Computed values

## appearance of I⁺ from gaseous SiHFI2 under electron impact (co-products: SiHFI + 2 e⁻)
PBE0-D3(BJ)//ωB97X-D3(BJ) results
remark: not checked against measurements
0 K thermochemical threshold energy: 13.49 eV

## the gas-phase dissociative electron attachment e⁻ + 4-FC6H4NH2 → C6H4F (SMILES Fc1cc[c]cc1) + NH2⁻, parent molecule: 4-fluoroaniline
CCSD(T)//ωB97X-D3(BJ) results
remark: not checked against measurements
0 K thermochemical threshold energy: 3.67 eV

## polar dissociation of an isolated HNO3 molecule to NO2⁺ and OH⁻ by electron impact, parent molecule: nitric acid
CCSD(T)//ωB97X-D3(BJ) results
remark: not checked against measurements
0 K thermochemical threshold energy: 9.78 eV

## the gas-phase dissociative ionization e⁻ + Ti(C5Me5)(OMe) → Ti(OMe)⁺ + C5Me5 + 2 e⁻
PBE0-D3(BJ)//ωB97X-D3(BJ) results
remark: not checked against measurements
0 K thermochemical threshold energy: 10.36 eV

## gas-phase ion-pair formation e⁻ + ZrCl3(OSiMe3) → ZrCl2(OSiMe3)⁺ (rearranged) + Cl⁻ + e⁻
PBE0-D3(BJ)//ωB97X-D3(BJ) results
remark: not checked against measurements
0 K thermochemical threshold energy: 8.07 eV

## appearance of Cl⁺ from gaseous AlHCl2 under electron impact (co-products: AlHCl + 2 e⁻)
B2GP-PLYP-D3(BJ)//ωB97X-D3(BJ) results
remark: not checked against measurements
0 K thermochemical threshold energy: 17.88 eV

## the gas-phase dissociative electron attachment e⁻ + LaH(vinyl)2 → La(vinyl)2⁻ + H
ωB97M-V//ωB97X-D3(BJ) results
remark: not checked against measurements
0 K thermochemical threshold energy: 2.46 eV

## gas-phase dissociative ionization e⁻ + Y(MeCp) → Y⁺ + MeCp + 2 e⁻
CCSD(T)//ωB97X-D3(BJ) results
remark: not checked against measurements; a ground state's spin is unsure
0 K thermochemical threshold energy: 10.32 eV

## the gas-phase dissociative electron attachment e⁻ + AlMe(tBu) → AlMe + tBu⁻
CCSD(T)//ωB97X-D3(BJ) results
remark: not checked against measurements
0 K thermochemical threshold energy: 1.34 eV

## polar dissociation of an isolated IrO(OH)2 molecule to Ir(OH)2⁺ and O⁻ by electron impact
B2GP-PLYP-D3(BJ)//ωB97X-D3(BJ) results
remark: not checked against measurements; includes a large, rough spin-orbit shift
0 K thermochemical threshold energy: 12.05 eV

## the gas-phase dissociative ionization e⁻ + C2H5F → CH2FCH2 + H⁺ + 2 e⁻, parent molecule: fluoroethane
ωB97M-V//ωB97X-D3(BJ) results
0 K thermochemical threshold energy: 17.80 eV

## Br-atom loss on electron ionization of gaseous PtBr2(CO) (products: PtBr(CO)⁺ + Br + 2 e⁻)
r2SCAN-D4//ωB97X-D3(BJ) results
remark: not checked against measurements
0 K thermochemical threshold energy: 12.02 eV

## the gas-phase ion-pair formation e⁻ + c-C4H3F5 → C4H3F4⁺ (SMILES F[C]1CC(F)C1(F)F) + F⁻ + e⁻, parent molecule: 1,1,2,2,3-pentafluorocyclobutane
r2SCAN-D4//ωB97X-D3(BJ) results
remark: not checked against measurements
0 K thermochemical threshold energy: 10.14 eV

## the gas-phase dissociative ionization e⁻ + RhCp(thf) → RhCp + THF⁺ + 2 e⁻, thf: tetrahydrofuran
r2SCAN-D4//ωB97X-D3(BJ) results
remark: not checked against measurements
0 K thermochemical threshold energy: 9.82 eV

## the gas-phase dissociative ionization e⁻ + nHexNH2 → CH3CH2CH2CH2CH2CHNH2 + H⁺ + 2 e⁻, parent molecule: hexylamine
CCSD(T)//ωB97X-D3(BJ) results
0 K thermochemical threshold energy: 17.52 eV

## gas-phase dissociative ionization e⁻ + GaF3(PMe3) → GaF3 + PMe3⁺ + 2 e⁻
r2SCAN-D4//ωB97X-D3(BJ) results
remark: not checked against measurements
0 K thermochemical threshold energy: 9.29 eV

## gas-phase dissociative ionization e⁻ + Ni(EtCp)(OH) → Ni(OH)⁺ + EtCp + 2 e⁻
r2SCAN-D4//ωB97X-D3(BJ) results
remark: not checked against measurements
0 K thermochemical threshold energy: 11.94 eV

## gas-phase dissociative electron attachment e⁻ + InBr3(py) → InBr2(py)⁻ (as loosely held pieces) + Br, py: pyridine
B2GP-PLYP-D3(BJ)//ωB97X-D3(BJ) results
remark: not checked against measurements
0 K thermochemical threshold energy: 0.77 eV

## gas-phase dissociative electron attachment e⁻ + SiH2(nPr) → SiH2⁻ + nPr
B2GP-PLYP-D3(BJ)//ωB97X-D3(BJ) results
remark: not checked against measurements
0 K thermochemical threshold energy: 1.61 eV

## gas-phase DEA channel Ru(CO)2(N2) + e⁻ → Ru(CO)(N2)⁻ + CO
CCSD(T)//ωB97X-D3(BJ) results
remark: not checked against measurements
0 K thermochemical threshold energy: 0.41 eV

## the gas-phase dissociative electron attachment e⁻ + CoOF2 → CoOF + F⁻
PBE0-D3(BJ)//ωB97X-D3(BJ) results
remark: not checked against measurements
0 K thermochemical threshold energy: -0.63 eV

## gas-phase dissociative electron attachment e⁻ + Et2O → OEt + C2H5⁻, parent molecule: diethyl ether
r2SCAN-D4//ωB97X-D3(BJ) results
remark: not checked against measurements; a structure keeps a stray imaginary mode
0 K thermochemical threshold energy: 3.62 eV

## dissociative attachment process e + WOS → S⁻ + WO in the gas phase
PBE0-D3(BJ)//ωB97X-D3(BJ) results
remark: not checked against measurements; a ground state's spin is unsure
0 K thermochemical threshold energy: 2.88 eV

## gas-phase dissociative ionization e⁻ + Me2NNH2 → NMe2 + NH2⁺ + 2 e⁻, parent molecule: 1,1-dimethylhydrazine
PBE0-D3(BJ)//ωB97X-D3(BJ) results
0 K thermochemical threshold energy: 13.58 eV